First-principles data

Co3Ni (R-3m, #166), +1.5% biaxial strain in the (0001) plane by LDA+SOC -> net spin moment 1.33 μ_B/atom
CuV2O6 (P-1), -2% uniaxial strain along [001] by DFT (r2SCAN) -> net spin moment 0.11 μ_B/atom